First-principles data

crystal	space group	system	method	result	lab value
Ga$_3$PSb$_2$	Imm2	tellurium substituting for phosphorus (Te$_{P}$), 11.1% Te-doped	r²SCAN	length of lattice vector a 4.234 Å; unit-cell parameter b 12.55 Å; unit-cell parameter c 5.904 Å; average nearest-neighbor distance at the 4-coordinate dopant site 2.711 Å; relative change in volume per atom 1.857 %	-
AgInTe$_2$	R3m	-	GGA-PBE	length of lattice vector a 4.665 Å; unit-cell parameter c 22.45 Å; mass per unit volume 5.627 g/cm^3; average nearest-neighbor distance 2.801 Å; shortest interatomic contact 2.752 Å	AgInTe2 (chalcopyrite, I-42d): density 6.08 g/cm³
Cu$_2$O$_2$Sr	I4$_1$/amd	cobalt substituting for copper (Co$_{Cu}$), 12.5% Co-doped	GGA-PBEsol	length of lattice vector a 5.429 Å; unit-cell parameter c 9.761 Å; average nearest-neighbor distance at the 2-coordinate dopant site 1.784 Å; relative change in volume per atom 0.186 %	-
AsCdPd$_5$	P4/mmm	zinc substituting for palladium (Zn$_{Pd}$) (12-fold site), 10% Zn-doped	r²SCAN	length of lattice vector a 4.040 Å; unit-cell parameter c 6.932 Å; average nearest-neighbor distance at the 12-coordinate dopant site 2.824 Å; relative change in volume per atom -0.275 %	-